First-principles data

- CO2 (Ibam): HSE06 hybrid DFT calculated band-gap energy 8.3 eV
- monoclinic I4LiSc (P2/m, no. 10): rVV10 mean atomic volume 34 Å³/atom